First-principles data

## gas-phase reaction BCl2(OMe) → BHCl2 + HCHO
transition-state theory on r2SCAN-D4//PBE0-D3(BJ) results
remark: not checked against measurements
log10(k∞/s⁻¹) at 200 °C: -17.2
log10(k∞/s⁻¹) at 300 °C: -11.9
log10(k∞/s⁻¹) at 400 °C: -8.1

## the reaction CH3CH2CH2CH3* → CH3CH2CH2CH2* + H* on Si-terminated ZrSi2(021) (axes c < a < b)
RPBE//rev-vdW-DF2 results
remark: the barrier may be too low, as DFT didn't follow the whole path
TS energy vs. gas-phase reactant: 1.82 eV

## GeSi3 (P-4m2), Au on Ge's site, an ordered alloy
r²SCAN results
remark: may be far off, from a poor partition
net atomic charge of Au from Bader analysis, defect charge state 0: -1.20 e
net atomic charge of Au from Bader analysis, defect charge state -1: -1.37 e

## clean Si(001)-2×1 at an in-plane strain of −3.0%, reaction In (adatom) + Si (top layer) → In (top layer) + Si (adatom) (an adatom's exchange into the top layer), A = 2.22 nm² per surface cell
HSE06-D3(BJ)//r2SCAN+rVV10 results
remark: not checked against measurements
activation barrier: 1.90 eV
ΔE‡_rev: 0.48 eV
ΔE‡_overall, largest rise from any state to a subsequent one: 1.90 eV